| Compound | Space group | System | Functional | Remark | Result | experimental value |
|---|---|---|---|---|---|---|
| PbSi2C3 | P3m1 | - | MACE-MPA-0+D3(BJ) (machine-learned potential) | - | ΔHf 0.4 eV atom⁻¹ | - |
| In3Ag5S4 | Cm | - | PBEsol | without LO-TO splitting | maximum zone-center phonon frequency (no LO-TO splitting) 357 cm-1 | - |
| Li4SnS3O | Cmc21 | - | SevenNet-l3i5 (machine-learned potential) | - | bulk modulus K 38 GPa | - |
| LiAlCo4Se8 | F-43m | - | r2SCAN | - | frequency of the lowest Γ-point optical mode (negative values denote imaginary frequencies) 107.7 cm-1 | - |
| AgCd2CCl | Imma | atomic ordering with Ima2 symmetry | r2SCAN | - | hole effective mass mh* harmonically averaged over directions 1.123 m₀; ΔE vs. P4mm order -11.22 meV atom⁻¹ | - |
| L11 PtAg | R-3m | - | PET-OMat-S (machine-learned potential) | - | elastic-constant Debye temperature TD 250.6 K | - |
| NaCdSb | Pnma | +1.2% biaxial strain in the (100) plane | r2SCAN | - | largest Cd–ligand distance in the first coordination shell 2.978 angstrom; out-of-plane strain ε⊥ for the (100) orientation -0.764 % | - |
| BaCaTi2O6 | P4/mmm | +1.5% (001) biaxial strain, out-of-plane dimension fixed | PBEsol | doubtful | hole effective mass mh* harmonically averaged over directions 1.218 m₀ | - |
| Ga3AsSb2 | I-4m2 | +3% (001) biaxial strain, out-of-plane dimension fixed | LAK | - | theoretical VBM–CBM gap 0.0 eV | - |
| BaTi2HfO6 | P4/mmm | - | r2SCAN | - | DOS within ~0.2 eV of EF 0.474 states/eV per atom | - |
| Ti2MnOs | Fm-3m | under 1.5 GPa pressure | PBE | without LO-TO splitting | maximum zone-center phonon frequency (no LO-TO splitting) 296 cm-1 | - |
| TaS2 | R-3m | - | PBE+D3(BJ) | - | DOS within ~0.2 eV of EF 0.471 states/eV per atom; mean carrier speed at the Fermi energy 5.488 10⁵ m/s | - |
| pyrochlore La2Sn2O7 | - | - | PBEsol | - | mean atomic volume 14 Å3/atom | - |
| NaBiS2 | P4/mmm | - | PBE | - | mean atomic volume 23 Å3/atom | - |
| Mg3PAs | Cmme | -3% (100) biaxial strain, out-of-plane dimension fixed | PBEsol | - | energy relative to the unstrained structure 19.08 meV atom⁻¹; direction-averaged in-plane stress σip (positive for tension) -4.793 GPa | - |
| CdZnTe2 | R3m | - | PBE+D4 | - | theoretical minimum direct band gap 0.773 eV | - |
| AuBSe2 | P3m1 | - | PBE+D3(BJ) | - | theoretical VBM–CBM gap 0.0 eV | - |
| WMoS4 | P-6m2 | +2.4% uniaxial strain along [11-20] | PBE+D3(BJ) | - | mean atomic volume 18 Å3/atom | - |
| Se | Pm-3m | +3.6% isotropic strain within the (001) plane | PBE+SOC | - | DOS within ~0.2 eV of EF 0.602 states/eV per atom; direction-averaged in-plane stress σip (positive for tension) 3.367 GPa | - |
| NbN | P63mc | - | LDA (VWN) | - | DOS within ~0.2 eV of EF 0.297 states/eV per atom; mean carrier speed at the Fermi energy 3.263 10⁵ m/s | - |
| TaZrN2 | P-6m2 | at the lattice parameters of HfZrN2 | PBEsol | doubtful | mean carrier speed at the Fermi energy 4.477 10⁵ m/s | - |
| Co2SiGe | P4/mmm | -1% strain applied along the [110] axis | PBEsol | - | mean atomic volume 11 Å3/atom | - |
| CaCo2O4 | Pmmn | - | r²SCAN+rVV10 | doubtful | electron effective mass m* 1.09 m₀ | - |
| Hf2TaNbC4 | C2/m | - | r2SCAN | - | mean atomic volume 12 Å3/atom | - |
| Fe3Sn | Pm-3m | on the lattice of Fe3Ga | revTPSS | - | DOS within ~0.2 eV of EF 0.599 states/eV per atom; mean carrier speed at the Fermi energy 2.700 10⁵ m/s; spin polarisation of the electronic states near the Fermi level -66.15 %; largest atomic spin magnetic moment 2.101 Bohr magnetons | unstrained Fe3Sn (D0_19, P63/mmc): ordered moment 2.27 μB (for Fe, 77 K) |
| Pt2InAs | Pmn21 | - | LDA | - | mean atomic volume 17 Å3/atom | - |
| HfZrGe2O8 | I-4m2 | - | r2SCAN | - | theoretical minimum direct band gap 4.939 eV | - |
| In2Al2P3As | R3m | -3.6% isotropic strain within the (0001) plane | SevenNet-0 (machine-learned potential) | - | energy relative to the unstrained structure 24.79 meV atom⁻¹; direction-averaged in-plane stress σip (positive for tension) -4.675 GPa | - |
| rhombohedral Bi | - | - | LDA | - | DOS within ~0.2 eV of EF 0.081 states/eV per atom; relative energy E_rel (reference: Cmce structure) -94.30 meV atom⁻¹ | - |
| C5Si | P3m1 | +1.5% biaxial strain in the (0001) plane | r2SCAN | - | theoretical minimum direct band gap 3.735 eV | - |
| Ta3W4Ag | Pm | +1% [010] uniaxial strain, lateral dimensions fixed | EAM (force field) | - | energy relative to the unstrained structure 1.964 meV atom⁻¹; uniaxial normal stress (compression negative) 3.652 GPa | - |
| MnRu2Si | Fm-3m | at the lattice parameters of MnCo2Si | PBEsol | - | net spin moment 0.7 μB/atom | - |